{"formula": "InGaZnO4 (IGZO)", "sg": "P2/m, no. 10", "case": "Zn_{In}, Ga and Zn ordered in rows, charge +1, spin 1, on the In site with 6 O at a mean 2.19 Å, about Cs symmetry, nucleus: Ga with 5 O at 1.87 to 2.16 Å, 3.92 Å from the atom with the most spin", "xc": "hybrid DFT (HSE06)", "quadrupole coupling eQVzz/h of ⁶⁹Ga [MHz]": -7.97, "field-gradient asymmetry η": 0.86, "net spin on the atom (in its Voronoi cell) [electrons]": -0.002, "net s spin on the atom (in its PAW sphere) [electrons]": -0.001, "net p spin on the atom (in its PAW sphere) [electrons]": -0.001, "net d spin on the atom (in its PAW sphere) [electrons]": 0.001}
{"formula": "C2 adsorbed on Al-terminated Al3Ta(110)", "xc": "rev-vdW-DF2", "net Bader charge on the adsorbate [e]": -2.83, "work function change on adsorption (one adsorbate per 1.4 nm²) [eV]": 0.30, "highest harmonic wavenumber of the adsorbate [cm-1]": 1166}